First-principles data

DFT-r2SCAN predicts that Li2La2Co15 [R-3m] has a magnetic moment per atom of 1.29 μ_B/atom. vdW-DF-cx gives Bi3AsTe6 [R3m] a magnetic moment per atom of 0.00 μ_B/atom. DFT-r2SCAN gives CuGeAsTe [Pmn21] a magnetic moment per atom of 0.00 μ_B/atom. DFT-r2SCAN predicts that Ca15HgAl24O52 [R3m] has a magnetic moment per atom of 0.00 μ_B/atom. r2SCAN+rVV10 gives Sc4NiTe [Pnma] a magnetic moment per atom of 0.00 μ_B/atom. DFT-HSE06 predicts that Ag2ZnSiTe4 [I-4] has a magnetic moment per atom of 0.00 μ_B/atom. r2SCAN+rVV10 predicts that Sc2MoO6 [P321] has a magnetic moment per atom of 0.00 μ_B/atom. r2SCAN+rVV10 predicts that HgZn2Te2Se [Cmc21] has a magnetic moment per atom of 0.00 μ_B/atom. r2SCAN+rVV10 predicts that Tl6SnBr8 [Fm-3m] has a magnetic moment per atom of 0.00 μ_B/atom. DFT-HSE06 predicts that MgBeS2 [I-42d] has a magnetic moment per atom of 0.00 μ_B/atom. DFT-r2SCAN gives Tb [Fm-3m] (remark: 4f moments left out) a magnetic moment per atom of 0.00 μ_B/atom. When Tb (phase not stated) is measured, the saturation moment per atom is 9.34 μB (ground state). r2SCAN+rVV10 gives AgScSe2 [R3m] a magnetic moment per atom of 0.00 μ_B/atom. r2SCAN+rVV10 predicts that BaAs2 [P21/m] has a magnetic moment per atom of 0.00 μ_B/atom. DFT-r2SCAN gives Y3VO6 [R-3] (remark: the magnetic order is undecided) a magnetic moment per atom of 0.20 μ_B/atom. DFT-r2SCAN gives ScRh4Si2 [P42/mnm] a magnetic moment per atom of 0.00 μ_B/atom. DFT-r2SCAN predicts that Fe7Al [P4/mmm] has a magnetic moment per atom of 2.30 μ_B/atom. DFT-r2SCAN predicts that Cu2In2SeS3 [C2] has a magnetic moment per atom of 0.00 μ_B/atom. DFT-r2SCAN gives hcp Ho [P63/mmc] (remark: 4f moments left out; the magnetic order is undecided) a magnetic moment per atom of 0.59 μ_B/atom. Experiment gives it a saturation moment per atom of 10.3 μB (observed saturation moment). r2SCAN+U gives RhMo7(P2O7)8 [P-1] (remark: the magnetic order is undecided) a magnetic moment per atom of 0.11 μ_B/atom. DFT-r2SCAN predicts that FeSi35C36 [P3m1] (remark: the magnetic order is undecided) has a magnetic moment per atom of 0.06 μ_B/atom. r2SCANh predicts that TiBe16Si15As32 [I-4] has a magnetic moment per atom of 0.00 μ_B/atom. r2SCAN+rVV10 gives BeCdSn2P4 [I-4] a magnetic moment per atom of 0.00 μ_B/atom. DFT-r2SCAN predicts that Nb3As [Pm-3n] has a magnetic moment per atom of 0.00 μ_B/atom. DFT-r2SCAN predicts that Pd3Pb2P [Cmc21] has a magnetic moment per atom of 0.00 μ_B/atom.